Simulation summary

Crystal & System & Functional & Remark & Core-level Cl 2p3/2 binding energy (from the Fermi level, calibrated to one measured line) [eV] \\
\hline
clean (111) surface of iridium & Cl atom (bonded to 2 Ir of the surface) of the adsorbed product of the step MoCl4* → MoCl3* + Cl* (earlier: MoCl5 dissociates at its bond to Cl), 0.98 nm⁻² coverage & RPBE ΔSCF on r2SCAN+rVV10 geometries & its lab check passed, but had no case like this; the product may have lower forms & 198.18 \\